cubic ordered ZnSe0.25S0.75 in P-43m, Ge substituting for S, atomically ordered alloy; DD-RSH-CAM; distance from the Ge atom to its nearest neighbour, S (charge +4) 2.44 Å; displacement of the Ge atom from the lattice site (charge +4) 1.76 Å; distance from the Ge atom to its nearest neighbour, Zn (charge +1) 2.53 Å; displacement of the Ge atom from the lattice site (charge +1) 0.14 Å; distance from the Ge atom to its nearest neighbour, Zn (charge 0) 2.48 Å; displacement of the Ge atom from the lattice site (charge 0) 0.00 Å